DFT results

According to r²SCAN+rVV10, C18H16O5S (P-1) has an electron effective mass at 29° from [110] of 4.4 m0, an electron effective mass at 20° from [1−10] of 7.2 m0 and a m_e* at 8° from the ab-plane normal of 39 m0.

According to r²SCAN, RbH5 (C2/m) has an electron effective mass at 13° from [10−1] of 0.25 m0, an electron effective mass m_e* along the b direction of 0.86 m0 and an electron effective mass at 18° from [101] of 1.5 m0.

According to r²SCAN+rVV10, C20H26N4O6S2 (P-1) has an electron effective mass m_e* (14° off the b-axis) of 0.49 m0 and an electron mass in a direction 15° away from the perpendicular to the b–c plane of 4.5 m0.

At the r²SCAN+rVV10 level, C4H6N2O4S (P-1) shows an electron effective mass at 2° from the a axis of 1.2 m0 and an electron effective mass at 4° from the normal to the ac plane of 7.8 m0.